{"formula": "CaYAlO4", "sg": "I4mm", "xc": "MPB, on r2SCAN with the gap of HSE06", "lower wavelength bound of a waveguide's anomalous-dispersion regime [nm]": 546}
{"formula": "Cr₂Dy₂C₃", "sg": "C2/m, No. 12", "xc": "DFT-r2SCAN", "remark": "4f moments left out", "magnetization M [μ_B/atom]": 0.00}